monoclinic ordered Hf0.5Zr0.5GeO4 in Pm by SCAN (remark: doubtful: it includes the strain energy of another functional's geometry) => formation energy -2.76 eV/atom
antiperovskite PbCa3O by revPBE+D3(BJ) => formation energy -1.65 eV/atom
trigonal Al2Nb3Ti3C4 in P3m1 by SevenNet-l3i5 (machine-learned potential) => formation energy -0.72 eV/atom
hexagonal BiAg3 in P-6m2 by DFT-LDA => formation energy 0.21 eV/atom
hexagonal CrInCo2O5 in P6_3/mmc by PBE+U => formation energy -1.63 eV/atom
Mg2C2O3Se3 in C2 by SevenNet-l3i5 (machine-learned potential) => formation energy -0.94 eV/atom
BaEuPbP2 in Cmc21 by PBE+U => formation energy -0.77 eV/atom
InBAsSb in R3m by PET-MAD-S 1.6 (machine-learned potential) => formation energy 0.10 eV/atom
trigonal B5AlSb6 in P3m1 by optB88-vdW => formation energy 0.35 eV/atom
monoclinic ordered HfS1.25Te0.75 in Pm by PBE+D3(BJ) => formation energy -1.35 eV/atom
cubic Mn3Ge in Pm-3m by DFT-LDA (remark: doubtful: it includes the strain energy of another functional's geometry) => formation energy 0.03 eV/atom
orthorhombic Pt2Pd4Si3 in Amm2 by DFT (PBEsol) => formation energy -0.77 eV/atom
ringwoodite (Mg2SiO4) by DFT (PBEsol) => formation energy -2.80 eV/atom; vs expt.: formation enthalpy -513.3 kcal/mol (spinel, 298 K)
monoclinic BiNi2AgO4 in C2/m by PBE+U => formation energy -0.97 eV/atom
NaFeSn3O8 in Cm by PBE+U => formation energy -1.99 eV/atom
BaSrHfSnO6 in P4/n by DFT (PBE) => formation energy -2.82 eV/atom
orthorhombic ordered Ba0.5Ca0.5SnO3 in Amm2 by revPBE => formation energy -2.00 eV/atom
double perovskite Sr2AlTaO6 in Fm-3m by SevenNet-0+D3(BJ) (machine-learned potential) => formation energy -3.21 eV/atom
hexagonal AlGa2Sb3 in P6_3mc by PET-OMat-S (machine-learned potential) => formation energy -0.14 eV/atom
monoclinic Cu2AgAl in P2/m by r2SCAN meta-GGA (remark: doubtful: it includes the strain energy of another functional's geometry) => formation energy -0.02 eV/atom
rhombohedral SnHfZn2O6 in R3 by DFT (PBE) (remark: doubtful: it includes the strain energy of another functional's geometry) => formation energy -2.03 eV/atom
Al3As2Sb in C222 by DFT-LDA (remark: doubtful: it includes the strain energy of another functional's geometry) => formation energy -0.34 eV/atom
cubic BiHgRb2F6 in Fm-3m by revTPSS (remark: doubtful: it includes the strain energy of another functional's geometry) => formation energy -2.17 eV/atom
TiMoN in I-4m2 by DFT (PBE) => formation energy -0.82 eV/atom
trigonal ordered MoS0.25SeTe0.75 in P3m1 by PBE+D3(BJ) => formation energy -0.53 eV/atom
orthorhombic PdCo3Si8 in Pmmm by revPBE (remark: doubtful: it includes the strain energy of another functional's geometry) => formation energy -0.35 eV/atom
rhombohedral Cu4Ru in R-3m by AM05 (remark: doubtful: it includes the strain energy of another functional's geometry) => formation energy 0.14 eV/atom
MgPbSSe in R3m by AM05 => formation energy -0.93 eV/atom
orthorhombic CdNiLaSi in Cmmm by SevenNet-0 (machine-learned potential) => formation energy -0.51 eV/atom
orthorhombic NiLiPtFe in Pmmm by r2SCAN meta-GGA (remark: doubtful: it includes the strain energy of another functional's geometry) => formation energy -0.25 eV/atom
hexagonal AlBNP in P-6m2 by r2SCAN+D3(BJ) => formation energy -0.56 eV/atom
trigonal ordered Y3Ga0.5Al0.5N4 in P3m1 by MACE-MPA-0 (machine-learned potential) => formation energy -1.36 eV/atom